DFT results

We ran MACE-MPA-0 (machine-learned potential) on a neutral Bi vacancy (VBi) (4-fold site) in Bi2 O1 S2 [Cmc2₁] (30-atom supercell, referenced to the pure elements) (remark: doubtful: it relaxed to a cell whose proportions differ from the given one's by over 8%) and found that its formation enthalpy is 2.37 eV.
We ran r2SCAN-L on a neutral Al vacancy (site 3 of 3) in TiRh6Al5 [Cmmm] (36-atom cell, from the pure elements) (remark: doubtful: it includes the strain energy of another functional's geometry) and found that its formation enthalpy is 1.69 eV.
When neutral Mg on the Pd site (MgPd) in Ga1 Mg1 Pd2 [P4/mmm] (32-atom supercell, referenced to the pure elements) is calculated with HSE06 (remark: doubtful: it includes the strain energy of another functional's geometry), the formation enthalpy is 1.56 eV.
We ran r2SCAN+D3(BJ) on a neutral Si vacancy (VSi) in Nb2 Ru1 Si2 [C2/m] (30-atom supercell, referenced to the pure elements) and found that its formation enthalpy is 3.88 eV.
When neutral Ga on the P site (GaP) in Al1 As3 Ga3 P1 [Pmm2] (32-atom supercell, referenced to the pure elements) is calculated with r²SCAN, the formation enthalpy is 3.10 eV.
When a neutral Te-on-W antisite in W2TiMoTe8 [P1] (24-atom cell, from the pure elements) is calculated with HSE06 (remark: doubtful: it includes the strain energy of another functional's geometry), the formation enthalpy is 2.83 eV.
We ran HSE06 on a neutral Cu vacancy (VCu) in Al3 Cu2 Ir2 Ni1 [Cmm2] (32-atom supercell, referenced to the pure elements) (remark: doubtful: it includes the strain energy of another functional's geometry) and found that its formation enthalpy is 1.07 eV.
When a neutral H interstitial in VRuCoSi3 [R3m] (24-atom cell, from the pure elements) is calculated with PBEsol, the formation enthalpy is 0.10 eV.
We ran PBEsol on neutral I on the Sc site (ISc) (6-fold site) in I12 Ni1 Sc7 [R3̄] (40-atom supercell, referenced to the pure elements) and found that its formation enthalpy is 1.98 eV.
When a neutral O vacancy (VO) in Ba1 Bi1 O6 Rh1 [P312] (27-atom supercell, referenced to the pure elements) is calculated with vdW-DF2 (remark: doubtful: it includes the strain energy of another functional's geometry), the formation enthalpy is 1.55 eV.
When neutral Te on the Cd site (TeCd) (site 5 of 6) in Cd6 Hg1 Te7 [R3m] (42-atom supercell, referenced to the pure elements) is calculated with LDA (remark: doubtful: it includes the strain energy of another functional's geometry), the formation enthalpy is 1.94 eV.
We ran HSE06 on a neutral O vacancy (site 3 of 3) in Ca3SiO5 [P63mc] (36-atom cell, from the pure elements) and found that its formation enthalpy is 6.04 eV.
We ran AM05 on neutral Si on the Ni site (SiNi) (site 3 of 3) in Ca2 In1 Ni4 Si3 [P4̄m2] (30-atom supercell, referenced to the pure elements) (remark: doubtful: it includes the strain energy of another functional's geometry) and found that its formation enthalpy is 0.25 eV.
When neutral Au on the Zn site (AuZn) in Au1 Y2 Zn1 [Fm3̄m] (32-atom supercell, referenced to the pure elements) is calculated with PBEsol, the formation enthalpy is -1.08 eV.
We ran HSE06 on neutral Ge on the Sn site (GeSn) (next to 2 Ge and 2 Sn) in ordered Sn₀.₃₇₅Si₀.₁₂₅Ge₀.₅ [Amm2] (32-atom supercell, referenced to the pure elements) (remark: doubtful: it includes the strain energy of another functional's geometry) and found that its formation enthalpy is -0.23 eV.
We ran r2SCAN+SOC on a neutral native Sr interstitial (Srᵢ) in Pd4 Sb3 Sn1 Sr2 [P4̄m2] (30-atom supercell, referenced to the pure elements) (remark: doubtful: it includes the strain energy of another functional's geometry) and found that its formation enthalpy is 2.27 eV.
We ran r2SCAN+D3(BJ) on a neutral Zn vacancy (site 1 of 2) in CdHg4Zn3Te8 [Cmm2] (32-atom cell, from the pure elements) (remark: doubtful: it includes the strain energy of another functional's geometry) and found that its formation enthalpy is 2.16 eV.
We ran PET-OMat-S (machine-learned potential) on a neutral Ir vacancy (VIr) in Co2 Ir1 Ni1 [I4̄m2] (32-atom supercell, referenced to the pure elements) and found that its formation enthalpy is 1.63 eV.
We ran r2SCAN-L on a neutral Al vacancy (VAl) (14-fold site) in Ag1 Al4 Co1 Ru2 [R3̄m] (32-atom supercell, referenced to the pure elements) (remark: doubtful: it includes the strain energy of another functional's geometry) and found that its formation enthalpy is 2.39 eV.
We ran PET-OMat-S (machine-learned potential) on a neutral Ba vacancy in Ba2VN3 [Cmcm] (36-atom cell, from the pure elements) and found that its formation enthalpy is 4.01 eV.
We ran PBEsol on a neutral N vacancy (VN) (site 4 of 5) in ordered In₀.₅Ga₀.₅N [Amm2] (32-atom supercell, referenced to the pure elements) and found that its formation enthalpy is 2.71 eV.
When a neutral S vacancy (VS) (site 2 of 2) in C3 Co1 S6 Ta6 [C2/m] (32-atom supercell, referenced to the pure elements) is calculated with r²SCAN, the formation enthalpy is 2.76 eV.
When neutral Cr on the N site (CrN) in Cr3 N1 [P312] (supercell size: 24 atoms, chemical potential limit: N-rich) is calculated with r²SCAN (remark: doubtful), the formation enthalpy is 6.05 eV.
We ran TM on a neutral Pt-on-Al antisite in PtCuAl2 [Fm-3m] (32-atom cell, from the pure elements) and found that its formation enthalpy is 0.17 eV.
When the neutral Cu interstitial (Cuᵢ) in Cd1 S5 Se1 Zn5 [R3] (24-atom supercell, referenced to the pure elements) is calculated with r2SCAN+rVV10 (remark: doubtful: it includes the strain energy of another functional's geometry), the formation enthalpy is 2.86 eV.
We ran r²SCAN on a neutral native Se interstitial (Seᵢ) in ordered PbSe₀.₃₇₅Te₀.₆₂₅ [P2/m] (32-atom supercell, referenced to the pure elements) and found that its formation enthalpy is 1.58 eV.
When a neutral Pt interstitial in Pt2B [Fddd] (24-atom cell, B-rich) is calculated with PET-OMat-S (machine-learned potential), the formation enthalpy is 3.17 eV.
When neutral Mg on the Sr site (MgSr) (site 1 of 2) in Ga8 Mg3 Sr3 [C2/m] (28-atom supercell, referenced to the pure elements) is calculated with PBEsol, the formation enthalpy is 1.87 eV.
When the neutral H interstitial (Hᵢ) in Al2 N1 Y6 [Fm3̄m] (36-atom supercell, referenced to the pure elements) is calculated with PBEsol, the formation enthalpy is -1.06 eV.
We ran r2SCAN+SOC on a neutral Hf vacancy (site 3 of 4) in Hf4Zr2C3N3 [Pmm2] (24-atom cell, from the pure elements) and found that its formation enthalpy is 6.19 eV.
We ran HSE06 on neutral S on the Se site (SSe) in S1 Se1 Te2 W2 [P3m1] (24-atom supercell, referenced to the pure elements) (remark: doubtful: it includes the strain energy of another functional's geometry) and found that its formation enthalpy is -0.25 eV.
When a neutral Si vacancy (VSi) (next to 2 Si and 2 Sn) in ordered Sn₀.₂₅Si₀.₇₅ [P4̄m2] (supercell size: 32 atoms, chemical potential limit: Si-rich) is calculated with PET-OMat-S (machine-learned potential), the formation enthalpy is 1.78 eV.